Calculated properties

Formula, Symmetry, Theory, Result
CoV3O8, P1, r2SCAN+U, valence band effective density of states N_v at room temperature 3.6e+20 per cm³; absolute energy difference between the majority- and minority-spin VBMs 0.42 eV
Ag2RhV2Se6, P-1, r2SCAN, valence band effective density of states N_v at room temperature 1.4e+19 per cm³; spacing between the uppermost valence band and the next one of like spin 0.21 eV; absolute energy difference between the majority- and minority-spin VBMs 0.16 eV
V3O7, P2_1, r2SCAN+U, valence band effective density of states N_v at room temperature 2.5e+20 per cm³; spacing between the uppermost valence band and the next one of like spin 0.30 eV; absolute energy difference between the majority- and minority-spin VBMs 1.36 eV
RbK2CrF8, P2/m, r2SCAN+U, valence band effective density of states N_v at room temperature 1.8e+21 per cm³; spacing between the uppermost valence band and the next one of like spin 0.00 eV; absolute energy difference between the majority- and minority-spin VBMs 1.28 eV
BaLa3Ti4O12, P1, r2SCAN+U, valence band effective density of states N_v at room temperature 1.3e+20 per cm³; spacing between the uppermost valence band and the next one of like spin 0.08 eV